Calculated properties

[HSE06 + spin-orbit coupling] CsCl-type strontium oxide, electron carriers: Seebeck coefficient at 600 K (doping 1e+18 per cm³) = -594 μV/K, Seebeck coefficient at 600 K (doping 1e+19 per cm³) = -396 μV/K, Seebeck coefficient at 600 K (doping 1e+20 per cm³) = -206 μV/K, Seebeck coefficient at 600 K (doping 1e+21 per cm³) = -65 μV/K
[r²SCAN] SrMg2F6 in P-31m, at T = 300 K: median free path (heat carriers) = 20 nm, median speed (heat carriers) = 3.1 km/s, median lifetime (heat carriers) = 5.9 ps
[r²SCAN] Na3Li3Sc2F12 in Ia-3d, at T = 300 K: median free path (heat carriers) = 6.4 nm, median speed (heat carriers) = 2.6 km/s, median lifetime (heat carriers) = 2.3 ps
[r2SCAN + spin-orbit coupling] chalcopyrite ZnSiAs2 in I-42d, holes: Seebeck coefficient at 300 K (doping 1e+18 per cm³) = 390 μV/K, Seebeck coefficient at 300 K (doping 1e+19 per cm³) = 222 μV/K, Seebeck coefficient at 300 K (doping 1e+20 per cm³) = 111 μV/K, Seebeck coefficient at 300 K (doping 1e+21 per cm³) = 43 μV/K
[r²SCAN] TiW7 in Im-3m: plasma energy = 5.8 eV, root mean square Fermi speed = 0.79 ×10⁶ m/s, coupling weighted logarithmic mean phonon energy = 19 meV, coupling weighted root mean square phonon energy = 22 meV, lambda times mean square phonon energy = 84 meV², phonon energy below which half of lambda lies = 20 meV
[r²SCAN] Sr2BiInO6 in P2_1/c: highest phonon frequency = 655 cm-1, mean phonon frequency = 282 cm-1, Debye temperature of the mean phonon frequency = 541 K, widest phonon gap = 43 cm-1, zero point energy = 52.4 meV/atom, isochoric specific heat at 298 K = 0.350 J/(g K)
[r2SCAN+U] AgFeF4 in Pmna (remark: has imaginary modes): most imaginary phonon frequency = -62 cm-1, highest phonon frequency = 625 cm-1, highest longitudinal phonon frequency at gamma = 624 cm-1
[r2SCAN+U] CoSnTeO6 in P-31c, at 600 K: lattice thermal conductivity = 4.0 W/(m K), isotopically pure lattice thermal conductivity = 4.0 W/(m K), lattice thermal conductivity in 100 nm grains = 3.2 W/(m K), lattice thermal diffusivity = 1.2 mm²/s, isochoric heat capacity = 3.26 MJ/(m³ K), heat capacity weighted anharmonic linewidth percent of frequency = 2.6